Simulation summary

[PBE0-D3(BJ)//ωB97X-D3(BJ) (ωB97X-V for some structures)] the gas-phase oxidative addition RuCl4 + CH3CH2I → Ru(C2H5)Cl4I (remark: the same calculation in ωB97M-V missed its lab check on transition metals' reaction enthalpies; a ground state's spin is unsure; spin-contaminated; a species has a lower, rearranged form; a species is a high-lying triplet, not what would really form): heat of reaction ΔH at 298 K = 57.3 kJ/mol
[harmonic transition-state theory on RPBE//rev-vdW-DF2] reaction MoCp2Cl2* → Mo(cyclo[CCHCHCHCH])CpCl2* + H* on Mo(110) precovered with 1.7 (Cp) per nm², in-plane cell area 1.75 nm² (remark: the barrier may be too low, as DFT didn't follow the whole path; any barrier to entering the layer is left out; may be too fast, as any rise to the separated fragments isn't counted): common logarithm of the reaction probability per surface collision from the gas phase at 300 °C, layer blocking not included = -6.7
[B3LYP-D4/C-PCM with no outer waters] [La(SO4)2(H2O)7]⁻ in aqueous solution, capped square antiprismatic, singlet, ligand bound by 2 sulfuryl O; ligand, in any protonation state: sulfate: largest harmonic wavenumber = 3842 cm-1
[rev-vdW-DF2 on r2SCAN+rVV10 geometries] a-CaMgSi2O6, reaction Si-O + HF → Si-F + H-O of one molecule with one Si-O bond, at a representative 1.67 Å Si–O bond, with the attacked Si coordinated by 4 O, and the leaving O by 2 Si and 1 Ca at 88° and 111° to that bond (remark: not checked against measurements; a learned potential made the glass; other bonds change too; the search is unsure in glasses with a metal): energy of the molecular precursor state relative to the gas-phase molecule plus the empty glass = -0.51 eV
[r2SCAN+rVV10] clean Ge(001)-(2×1) surface, band of the Si-H stretch of SiH2 bonded to C and Ge (2 modes per cell) at the reacting site after the step SiH3CH3(g) → SiH2CH3* + H* (at the two atoms of one dimer (bare Ge and bare Ge)), in-plane cell area of 2.6 nm² (remark: the product may have lower forms): harmonic wavenumber of the lowest mode in the band = 2178 cm-1, ν̃_harm of the band's highest-wavenumber component = 2199 cm-1, harmonic vibrational frequency for an electric field normal to the surface = 2198 cm-1, harmonic wavenumber for an electric field parallel to the surface = 2184 cm-1
[rev-vdW-DF2] α-cristobalite SiO2(101) with 4.9 single silanols per nm², band of the Hf-O stretch of OH bonded to Hf (mixed with the motion of the slab's own bonds; Hf-O stretch of O bonded to Hf and Si; 2 modes per cell) at the reacting site after the step O-Hf(C5H5)2Cl* + H2O → O-Hf(C5H5)2(OH)* + HCl (earlier: HfCp2Cl2 binds at O-H and loses Cl as HCl), 1.6 nm² cell (remark: the product may have lower forms): average length of the stretching bonds = 2.020 angstrom
[HSE06 on r2SCAN geometries] amorphous In-Ga-Zn-O (In:Ga:Zn = 10:1:1), In atom (bonded to 5 O; 3.12 Å from the defect) at interstitial H (charge -1; as H on metal; nearest metals Zn at 1.9 Å, Ga at 2.0 Å, In at 2.1 Å, In at 3.1 Å and In at 3.1 Å) (remark: such values missed their lab check, which had only other elements; a learned potential made the glass; usually not the lowest form at this charge): ¹¹⁵In NQCC (C_Q) = 300 MHz
[rev-vdW-DF2] the reaction tmm* → CH2CCH2* + CH2* on Al-terminated NiAl(100), tmm: trimethylenemethane (remark: not checked against measurements): energy of reaction with all species adsorbed separately = 0.24 eV